DFT results

CuB3SeS3 [C2/m] by r2SCAN meta-GGA (remark: without LO-TO splitting) → highest-frequency Γ mode without LO–TO splitting 976 cm⁻¹
(11-23)-oriented Hf3V4N8 surface [P6_3/mmc] by r2SCAN meta-GGA → specific surface energy 2.21 J/m2
Cs4K2Ti2O7 [P2_1/c] by HSE06 hybrid DFT → theoretical bandgap 5.03 eV
silver gallium telluride [R3m] by HSE06+D3 → net magnetization 0.00 μB/atom
WO3 [P21/c] by r2SCAN+U → formation energy per atom -2.20 eV/atom [experiment: WO3 (monoclinic, P21/c): formation enthalpy -842.7 kJ/mol (298 K)]
Zr2Te3 [P6_3/mmc] by vdW-DF-cx → volume 26.5 A^3/atom
(211)-oriented Sc3ZnO surface [Pm-3m] by DFT (PBEsol) → E_vac − E_F 3.59 eV
NaNb2CO2 [P63/mmc] by r2SCAN meta-GGA → formation energy per atom -1.81 eV/atom